Computed values

1. Ru (11-23) GB with S_i (site 1) + V_Ru (loose site): PET-MAD (a learned potential) segregation energy per defect -2.04 eV, boundary energy 0.561 J/m², excess volume 0.620 Å
2. O2 on an Os monolayer on Cu(111) under +4% strain with 3/4 ML of preadsorbed O: r2SCAN (VASP) O2 dissociation barrier 1 eV, O2 dissociative adsorption energy -2.89 eV, work function before O2 arrives 6.31 eV
3. a Σ13(510) grain boundary in Cu with O for its roomy atom and O for its tight atom: LDA (CP2K, unrelaxed, minimal basis) specific resistance 0.9842 fΩ m²
4. -3%-strained cobalt (0001) surface with adsorbed O atoms: BEEF-vdW (VASP) O adsorption energy at 1/4 ML -2.46 eV, O adsorption energy from 1/4 to 1/2 ML -1.26 eV, O adsorption energy from 1/2 to 1 ML -0.398 eV, change in work function at 1/4 ML 0.80 eV
5. oxygen on a monolayer of Al on V on Al(111): PET-MAD (a learned potential) O adsorption energy at 1/4 ML -5.28 eV, O adsorption energy from 1/4 to 1/2 ML -5.36 eV, O adsorption energy from 1/2 to 1 ML -6.08 eV, upright O vibration at 1/4 ML 353 cm⁻¹
6. oxygen on a monolayer of Zr on Hf(0001): the mean of r2SCAN and BEEF-vdW O adsorption energy at 1/4 ML -5.89 eV, O adsorption energy from 1/4 to 1/2 ML -5.74 eV, O adsorption energy from 1/2 to 1 ML -5.07 eV, change in work function at 1/4 ML -0.20 eV, upright O vibration at 1/4 ML 426 cm⁻¹, energy of swapping the top two layers under oxygen -0.053 eV/atom
7. B impurity occupying Si site 1 in the amorphous Ti0.50Si0.50 contact film on Si (sample 10, neighbouring atoms: 1 Ti and 3 Si): PET-MAD (a learned potential, unrelaxed) segregation energy from the bulk -0.0297 eV
8. boron dopant replacing silicon at site 1 of atomic plane 4 (coordinated by 4 Si) at the interface between silicon and amorphous Pt0.50Si0.50, sample 3: r2SCAN (VASP, relaxed) segregation energy from the bulk -0.00778 eV, shift of the electron barrier 0.523 eV, volume added by the dopant -11.0 Å³
9. Pb hopping along Si⁰-Si³⁺-O at a Si(110)/SiO2 interface, model C (entry 1: Si-Si 2.43 Å, Si-O-Si 123°) at +3.2% strain: PET-MAD (a learned potential) formation energy relative to the atom in crystalline Si 0.185 eV, energy change in the hop 1.33 eV
10. +2%-strained ruthenium (0001) surface with adsorbed O atoms: the mean of r2SCAN and BEEF-vdW O adsorption energy at 1/4 ML -3.00 eV, O adsorption energy from 1/4 to 1/2 ML -2.31 eV, O adsorption energy from 1/2 to 1 ML -1.82 eV, change in work function at 1/4 ML 0.25 eV, upright O vibration at 1/4 ML 459 cm⁻¹, energy of swapping the top two layers under oxygen 0.00 eV/atom
11. O–Si(IV)–O pathway for silicon migration at the interface between (111) silicon and SiO2 at a strain of -5.0% (model A, around site 4, 124° and 127° Si–O–Si angles): PET-MAD (a learned potential) formation energy relative to the atom in crystalline Si 4.39 eV, energy change in the hop 0.306 eV
12. a Σ5(210) grain boundary in Cu, second form, with C in hole 1: LDA (CP2K, unrelaxed, minimal basis) specific resistance 0.4853 fΩ m²
13. oxygen on Pt(111) at -0.5% strain: r2SCAN (VASP) O adsorption energy at 1/4 ML -1.28 eV, O adsorption energy from 1/4 to 1/2 ML -0.613 eV, change in work function at 1/4 ML 0.15 eV, upright O vibration at 1/4 ML 479 cm⁻¹
14. sulfur impurity replacing germanium at site 15, surrounded by 5 Ti and 1 Ge, inside the amorphous Ti0.50(Si,Ge)0.50 film contacting Si0.5Ge0.5 (wide sample 7): r2SCAN (VASP, relaxed, force limit: 0.01) segregation energy from the bulk -3.16 eV, shift of the electron barrier -0.0214 eV, volume added by the dopant 1.42 Å³
15. S_Si at the a-Ti0.50Si0.50/Si contact (plane 4, site 1, 4 Si neighbours, wide sample 9): r²SCAN volume added by the dopant -0.939 Å³, energy left once the dopant is taken out 2e-05 eV, volume change left once the dopant is taken out, in size 0.038 Å³
16. gallium dopant replacing silicon at site 3 of atomic plane 2 (coordinated by 4 Si) at the interface between silicon and amorphous Zr0.50Si0.50, sample 1: r2SCAN (VASP, relaxed) segregation energy from the bulk -0.511 eV, shift of the electron barrier 0.259 eV, volume added by the dopant -0.987 Å³
17. atomic oxygen on the Pt monolayer supported on Ag(111) at a strain of +3.4%: the mean of r2SCAN and BEEF-vdW O adsorption energy at 1/4 ML -1.93 eV, O adsorption energy from 1/4 to 1/2 ML -1.25 eV, O adsorption energy from 1/2 to 1 ML 0.354 eV, energy of swapping the top two layers under oxygen 0.37 eV/atom
18. interfacial Si migration in Si(110)/SiO2 (model G, entry 55, route Si(0)-C-O, C-substituted Si(+1) site, Si-Si = 2.34 Å, Si-O-Si = 150 deg, strain = -3.0%): PET-MAD (a learned potential) formation energy relative to the atom in crystalline Si 3.38 eV, energy change in the hop -2.32 eV
19. oxygen on Cu(111) at +1% strain: HSE06 (our DFT code) (remark: may be unconverged) change in work function at 1/4 ML 1.36 eV
20. Ga-for-Ge substitution in the amorphous layer of the Ti0.50(Si,Ge)0.50/Si0.5Ge0.5 junction (wide sample 4, site 15, local environment: 5 Ti, 2 Ge, 2 Si): PET-MAD (a learned potential, unrelaxed) segregation energy from the bulk -0.00293 eV
21. boron dopant replacing silicon at site 2 of atomic plane 2 (coordinated by 4 Si) at the interface between silicon and amorphous Hf0.50Si0.50, sample 1: HSE06 + SOC segregation energy from the bulk -0.876 eV, shift of the electron barrier 0.421 eV
22. oxygen on W(110) at +1% strain: r2SCAN (our DFT code, four layers) O adsorption energy at 1/4 ML -4.41 eV, change in work function at 1/4 ML -0.10 eV
23. Cu Σ11(113) grain boundary with S substituted at the tight site in a 6-fold supercell: PET-MAD (a learned potential) segregation energy per defect -0.0868 eV, excess volume 0.368 Å
24. Se impurity occupying Si site 4 in the amorphous Ti0.50Si0.50 contact film on Si (sample 6, neighbouring atoms: 6 Ti and 1 Si): a tunnelling model on r2SCAN (VASP, relaxed) log10 of the contact resistivity in Ω cm² -9.35
25. Σ = 3 (112) boundary in tungsten with Si_W at the site of small free volume: LDA (SIESTA, unrelaxed, basis: double-ζ polarised, transmission mesh ang: 120) specific resistance 1.949 fΩ m²
26. Σ17(410) grain boundary in Mo with substitutional S at both the loose site and the tight site: LDA (SIESTA, on a learned potential's structure, single-ζ) specific resistance 1.006 fΩ m²
27. Ge hopping along Si²⁺-O-Si⁴⁺ at a Si(001)/SiO2 interface, model A (across 3: Si-O-Si 126°) at -5.0% strain: PET-MAD (a learned potential) formation energy relative to the atom in crystalline Si 2.99 eV, energy change in the hop 1.22 eV
28. oxygen on Hf(0001): r2SCAN (VASP, four layers) O adsorption energy at 1/4 ML -6.52 eV, O adsorption energy from 1/4 to 1/2 ML -6.34 eV, O adsorption energy from 1/2 to 1 ML -5.56 eV, change in work function at 1/4 ML -0.34 eV, upright O vibration at 1/4 ML 462 cm⁻¹
29. atomic oxygen on a Ni monolayer on Zn/Ni(111) at a strain of +4%: BEEF-vdW (VASP, free layers: 2, k points: 12, layers: 4) O adsorption energy at 1/4 ML -2.23 eV, O adsorption energy from 1/4 to 1/2 ML -1.52 eV, O adsorption energy from 1/2 to 1 ML 0.0285 eV, change in work function at 1/4 ML 0.61 eV, upright O vibration at 1/4 ML 444 cm⁻¹
30. substitutional As on Ge site 3 of plane 5, with 2 Ge and 2 Si nearest neighbors, in sample 22 of an amorphous Ti0.50(Si,Ge)0.50 contact to Si0.5Ge0.5: HSE06 + SOC segregation energy from the bulk -0.437 eV, shift of the electron barrier -0.857 eV
31. O/Re/Re/Al(111): BEEF-vdW (Quantum ESPRESSO) O adsorption energy at 1/4 ML -3.52 eV, O adsorption energy from 1/4 to 1/2 ML -3.55 eV, O adsorption energy from 1/2 to 1 ML -3.21 eV, change in work function at 1/4 ML -0.06 eV
32. O2 on a one-atom-thick Pt overlayer on Ir(111) with 3/8 ML of O adatoms at sites neighboring the pair: the mean of r2SCAN and BEEF-vdW O2 dissociation barrier 1.1 eV, O2 dissociative adsorption energy 0.899 eV, work function before O2 arrives 6.23 eV